Simulation summary

HF2⁻ attack on a SiF3-OSi(OH)3 cluster representing SiO2 with Si–O bond rupture in aqueous medium, +1 explicit H2O, [etchant] = 1 M, associative route
functional: ωB97M-V/SMD//B3LYP-D4
remark: this method missed its lab check; with so few waters the barrier may be far off
in vacuo electronic energy contribution to the free energy of activation at 25 °C: 148.5 kJ mol⁻¹
continuum solvation contribution to the Gibbs energy of activation at 25 °C: -126.5 kJ mol⁻¹
ZPE contribution to ΔG‡ at 25 °C: 3.8 kJ mol⁻¹
thermal contribution to the activation enthalpy (excluding zero-point energy) at 25 °C: -3.7 kJ mol⁻¹
entropic contribution (−TΔS‡) to the Gibbs free energy of activation at 25 °C: 10.3 kJ mol⁻¹

aqueous cleavage of the Ge-Ge bond of Ge(OH)-Ge at a corner of a ten-atom cage cut from germanium and capped with H, as on a (111) face (a cluster model of germanium) by HF, 3 extra explicit H2O, [etchant] = 1 M, associative pathway
functional: ωB97M-V/SMD//B3LYP-D4
remark: this method missed its lab check; rough, as its top isn't a saddle; ωB97M-V's barriers for Ge and SiGe are far above those from measured etch rates
in vacuo electronic energy contribution to the free energy of activation at 25 °C: 87.5 kJ mol⁻¹
continuum solvation contribution to the Gibbs energy of activation at 25 °C: -9.6 kJ mol⁻¹
ZPE contribution to ΔG‡ at 25 °C: 0.4 kJ mol⁻¹
thermal contribution to the activation enthalpy (excluding zero-point energy) at 25 °C: 1.9 kJ mol⁻¹
entropic contribution (−TΔS‡) to the Gibbs free energy of activation at 25 °C: 49.8 kJ mol⁻¹

F⁻ attack on Si(SiH3)3–H (molecular model of silicon) in water with rupture of the Si–H bond, no added explicit water, 1 mol L⁻¹ etchant, associative reaction path
functional: ωB97M-V/SMD//B3LYP-D4
remark: this method missed its lab check; rough, as its top isn't a saddle; with so few waters the barrier may be far off
in vacuo electronic energy contribution to the free energy of activation at 25 °C: 223.7 kJ mol⁻¹
continuum solvation contribution to the Gibbs energy of activation at 25 °C: -119.3 kJ mol⁻¹
ZPE contribution to ΔG‡ at 25 °C: -8.1 kJ mol⁻¹
thermal contribution to the activation enthalpy (excluding zero-point energy) at 25 °C: 0.9 kJ mol⁻¹
entropic contribution (−TΔS‡) to the Gibbs free energy of activation at 25 °C: -0.6 kJ mol⁻¹

the aqueous cleavage of the Ti-O bond of Ti(OH)3-OTi(OH)3 (a cluster model of TiO2) by H2O2 (keeping its O-O bond), 3 further explicit waters, etchant at 1 mol/L, a path on which the metal first binds the new group
functional: ωB97M-V/SMD//B3LYP-D4
remark: this method missed its lab check; the metal has fewer neighbors than in many solids, so may react far more easily than its film; the metal may hold too few waters; ωB97M-V's barriers on metals are below measured ones; forms with a further bridge, which can be much lower, were left out
in vacuo electronic energy contribution to the free energy of activation at 25 °C: 57.9 kJ mol⁻¹
continuum solvation contribution to the Gibbs energy of activation at 25 °C: -6.6 kJ mol⁻¹
ZPE contribution to ΔG‡ at 25 °C: -3.7 kJ mol⁻¹
thermal contribution to the activation enthalpy (excluding zero-point energy) at 25 °C: -0.9 kJ mol⁻¹
entropic contribution (−TΔS‡) to the Gibbs free energy of activation at 25 °C: 0.3 kJ mol⁻¹

hydrolysis of the Zn–S bond in the ZnS cluster model Zn(OH)(H2O)2-SH by H2O in aqueous solution, microsolvated by 3 additional waters, hydrolysis in pure water
functional: ωB97M-V/SMD//B3LYP-D4
remark: this method missed its lab check; the metal has fewer neighbors than in many solids, so may react far more easily than its film; the metal may hold too few waters; ωB97M-V's barriers on metals are below measured ones
in vacuo electronic energy contribution to the free energy of activation at 25 °C: 72.4 kJ mol⁻¹
continuum solvation contribution to the Gibbs energy of activation at 25 °C: -7.8 kJ mol⁻¹
ZPE contribution to ΔG‡ at 25 °C: -3.6 kJ mol⁻¹
thermal contribution to the activation enthalpy (excluding zero-point energy) at 25 °C: -1.6 kJ mol⁻¹
entropic contribution (−TΔS‡) to the Gibbs free energy of activation at 25 °C: 3.2 kJ mol⁻¹

the aqueous cleavage of the Si-N bond of Si(OH)3-NHSi(OH)3 (a cluster model of silicon nitride) by OH⁻ with N(CH3)4⁺, 3 further explicit waters, etchant at 1 mol/L, its parts already together, associative path
functional: ωB97M-V/SMD//B3LYP-D4
remark: this method missed its lab check; ωB97M-V's Si-N barriers are far below those from measured etch rates
in vacuo electronic energy contribution to the free energy of activation at 25 °C: 35.9 kJ mol⁻¹
continuum solvation contribution to the Gibbs energy of activation at 25 °C: 14.1 kJ mol⁻¹
ZPE contribution to ΔG‡ at 25 °C: -2.9 kJ mol⁻¹
thermal contribution to the activation enthalpy (excluding zero-point energy) at 25 °C: -6.6 kJ mol⁻¹
entropic contribution (−TΔS‡) to the Gibbs free energy of activation at 25 °C: 14.9 kJ mol⁻¹

wet-etch step in which aqueous HF2⁻ breaks the Ge-O bond of the SiGe oxide model Ge(OH)3-OSiH3, 6 extra explicit H2O, [etchant] = 1 M, associative pathway
functional: ωB97M-V/SMD//B3LYP-D4
remark: this method missed its lab check
in vacuo electronic energy contribution to the free energy of activation at 25 °C: -64.8 kJ mol⁻¹
continuum solvation contribution to the Gibbs energy of activation at 25 °C: 36.4 kJ mol⁻¹
ZPE contribution to ΔG‡ at 25 °C: 10.5 kJ mol⁻¹
thermal contribution to the activation enthalpy (excluding zero-point energy) at 25 °C: -0.4 kJ mol⁻¹
entropic contribution (−TΔS‡) to the Gibbs free energy of activation at 25 °C: 57.5 kJ mol⁻¹

aqueous cleavage of the Si-N bond of the silicon-rich nitride cluster model Si(SiH3)2(NH2)-NHSiH3 by H3PO4, 3 extra explicit H2O, [etchant] = 1 M, associative pathway
functional: ωB97M-V/SMD//B3LYP-D4
remark: this method missed its lab check; rough, as its top isn't a saddle; ωB97M-V's Si-N barriers are far below those from measured etch rates
in vacuo electronic energy contribution to the free energy of activation at 25 °C: -2.5 kJ mol⁻¹
continuum solvation contribution to the Gibbs energy of activation at 25 °C: -48.8 kJ mol⁻¹
ZPE contribution to ΔG‡ at 25 °C: 15.3 kJ mol⁻¹
thermal contribution to the activation enthalpy (excluding zero-point energy) at 25 °C: -1.5 kJ mol⁻¹
entropic contribution (−TΔS‡) to the Gibbs free energy of activation at 25 °C: 56.6 kJ mol⁻¹